Calculated properties

Ba2FePdO6 in Fm-3m by r2SCAN+U => site-projected magnetic moment of Pd 0.25 μB
CrMnRuSi in I$\bar{4}$m2 by r²SCAN => site-projected magnetic moment of Cr -2.76 μB, site-projected magnetic moment of Mn 3.32 μB, site-projected magnetic moment of Ru 0.37 μB
KFeIO6 in P312 by r²SCAN => site-projected magnetic moment of Fe 1.67 μB
Y$_2$OCl$_2$ in C2/m by r2SCAN+rVV10 => site-projected magnetic moment of O 0.03 μB